First-principles data

| compound | symmetry | system | theory | remark | result |
|---|---|---|---|---|---|
| gaseous PbI3 | - | name: lead triiodide | binary-encounter-Bethe (BEB) theory on Hartree-Fock orbitals with an ωB97M-V threshold | not checked against measurements; too low, as an outer core shell is left out | ⟨σ_ion v⟩ for Maxwellian electrons at kT_e = 2 eV 1.1e-15 m³/s; ⟨σ_ion v⟩ for Maxwellian electrons at kT_e = 3 eV 7.6e-15 m³/s; ⟨σ_ion v⟩ for Maxwellian electrons at kT_e = 5 eV 4.2e-14 m³/s; ⟨σ_ion v⟩ for Maxwellian electrons at kT_e = 10 eV 1.8e-13 m³/s |
| bare Mo(110) surface | - | ordered monolayer of the phosphonic acid C4H11O3P (R-PO(OH)2 → RPO3* + H2, R = butyl), molecules packed at 4.77 per nm², 1 to a cell | r2SCAN+rVV10 on rev-vdW-DF2 geometries | not checked against measurements | energy of reaction per attached molecule starting from the unfunctionalised substrate and the gas (negative if downhill) -3.61 eV; surface work function prior to functionalisation 4.76 eV |
| amorphous 2:1:1 indium-gallium-zinc oxide | - | O atom (bonded to 1 In and 2 Ga; 2.84 Å from the defect) at an O vacancy (charge 0; the missing O was bonded to 1 In, 1 Ga and 1 Zn; nearest metals Ga at 1.5 Å, In at 1.7 Å, Zn at 2.0 Å, Ga at 3.1 Å and Zn at 3.5 Å) | LAK on r2SCAN geometries | such values missed their lab check; a learned potential made the glass | electric quadrupole coupling constant C_Q of the O-17 nucleus 5.24 MHz |
| AlB2-type ScB2 | P6/mmm | r2SCAN structure | LAK | - | ⟨vF⟩ 6.85 ×10⁵ m/s |
| NiSi | No. 62 | randomly placed Ni vacancies, concentration 12% on the nickel sublattice, 6.2 per 100 sites overall, frozen ions, orientationally averaged | LDA + Kubo-Greenwood on PBEsol geometries | not checked against measurements; a cell changed shape, which a film might not allow | residual (zero-temperature) resistivity 56.5 μΩ-cm; concentration-normalised residual resistivity of the defects 9.0 μΩ cm per % of sites |
| perovskite SrTiO3 with 1 Bi and 1 Na both substituting for Sr per 4 formula units | - | configuration: lowest-energy found, stress: none, space group: Pm, axes: pseudocubic (a ≤ b ≤ c) | PBEsol on r2SCAN+rVV10 geometries | this method missed its lab check | ion-clamped dielectric constant in the a direction 6.09; optical dielectric constant along the b axis 6.11; ε^∞_cc 5.75 |
| OH-terminated amorphous SiO2 (4.1 OH nm⁻²) | - | bis(acetylacetonato)dicarbonylruthenium adsorbed on a full inhibitor layer of acetic acid (bound by AcOH + OH* → C2H3O2* + H2O; 3.4 per nm²), lateral cell area 1.45 nm², under 10 Pa of gas | transition-state theory on HSE06-D3(BJ)//r2SCAN+rVV10 | not checked against measurements; crowded by its periodic images; one patch of a glass that a learned potential made; the slab has a lower form; with estimated vibrations | log10 θeq of the intact molecule at 250 °C, neglecting reactions -5.5 |
| CuCl2 (001) | - | reaction Cu(acac)* + Cl* → Cu vacancy + CuCl(acac)(g) at a top Cu atom (originally bonded to 4 Cl), 1.67 nm² supercell | RPBE//r2SCAN+rVV10 | not checked against measurements; a lower magnetic state may exist; its electronic state is in doubt | E_des of the etch product -0.07 eV |
| MoSi2 | No. 139 | stacking fault on (110), displacement vector 1/4[1-11], under 2% biaxial tension in the fault plane | PBEsol on r2SCAN geometries | the same calculation in r2SCAN missed its lab check | planar fault energy 187 mJ/m² |
| a shorted capacitor of polar (Pca21) Hf0.5Zr0.5O2 (001) between Co-ended CoSi2(001) electrodes | - | 8 cation planes thick, ordered alloy, fluorite-type CoSi2 strained to fit the film, abrupt single-domain model, polarization counted from cubic fluorite | r2SCAN+rVV10 | this method missed its lab check; the electrode is strained by up to 5.1%; includes any change in the interface's bonding | Φn(P away from electrode) − Φn(P toward electrode) -1.18 eV; change in electron Schottky barrier height on polarization reversal, scaled to a thick film (P away from minus toward the electrode) -0.90 eV; effective screening length of the metal–ferroelectric interface -0.073 angstrom |
| amorphous In-Ga-Zn oxide (In:Ga:Zn = 2:2:1) | - | Ga atom (bonded to 4 O; 3.73 Å from the defect) at interstitial H (charge -1; as H on metal; nearest metals In at 1.8 Å, Ga at 2.7 Å, In at 2.9 Å, Ga at 3.3 Å and Ga at 3.7 Å) | LAK on r2SCAN geometries | such values missed their lab check; a learned potential made the glass; usually not the lowest form at this charge; includes a lasting rearrangement of the glass | ⁷¹Ga QCC (C_Q) 9.1 MHz |
| In3AlAs4 | P-43m | Cr on In's site, an ordered alloy | r2SCAN+rVV10 | - | N_unpaired (q = +1) 2; N_unpaired (q = 0) 3; N_unpaired (q = -1) 4; m_loc(Cr), q = +1, PAW-sphere projection 2.60 μB; m_loc(Cr), q = 0, PAW-sphere projection 2.96 μB; m_loc(Cr), q = -1, PAW-sphere projection 3.31 μB |